First-principles data

optB86b-vdW run on PdAg3(100) in Pmmn, 11.6 Å film finished: density of states within about 0.2 eV of the Fermi energy = 0.281 states/eV per atom
HSE run on AgZnGaS3 in Cm finished: calculated energy band gap = 1.9 eV
r²SCAN run on Nb5Cu(110) in P4/mmm, 7.0 Å film finished: surface energy σ = 2.3 J/m^2
GGA-PBEsol run on VNi in P4/mmm finished: C13 = 163.1 GPa, C33 = 376.4 GPa, C44 = 146.8 GPa, VRH Poisson's ratio = 0.321, isotropic aggregate VP = 6.650 km/s, shear sound speed (polycrystalline) = 3.415 km/s
WC run on ScRhGe in Pnma, Y atom occupying a Sc lattice site, 1 in 8 finished: density of states within about 0.4 eV of the Fermi energy = 0.501 states/eV per atom
HSE run on Hg3ZnTe4 in R3m finished: calculated width of the largest electronic gap close to EF = 0.277 eV, calculated E_LUMO − E_HOMO = 0.277 eV
HSE run on Sn3Te4 in R-3m, Bi substituting for Sn (site 2 of 2), 1 in 12 finished: density of states within about 0.4 eV of the Fermi energy = 0.421 states/eV per atom
HSE run on NbRhAl2(110) in P4/mmm, 4.1 Å film (remark: doubtful: it includes the strain energy of another functional's geometry) finished: surface energy σ = 1.9 J/m^2
HSE run on Ga2AlB5N8 in R3m, C substituting for N (site 6 of 8), 3.12% C (remark: doubtful) finished: total spin moment per cell = 1 Bohr magnetons
BEEF-vdW run on L12 CoPt3, Al atom occupying a Co lattice site, 1 in 8 finished: density of states within about 0.4 eV of the Fermi energy = 1.193 states/eV per atom, spin polarisation of the electronic states near the Fermi level = -40.08 %, total spin moment per cell = 19.43 Bohr magnetons, maximum local spin moment = 1.932 Bohr magnetons
GGA-PBEsol run on Ti3Pd2 in P4/mmm, (110) surface, 6.0 Å film finished: density of states within about 0.2 eV of the Fermi energy = 1.367 states/eV per atom, spin polarisation of the electronic states near the Fermi level = 3.63 %, maximum local spin moment = 0.596 Bohr magnetons
SG4 run on WAl5 in P6322, Zn atom occupying an Al lattice site (site 1 of 3), 1 in 40 finished: density of states within about 0.4 eV of the Fermi energy = 0.184 states/eV per atom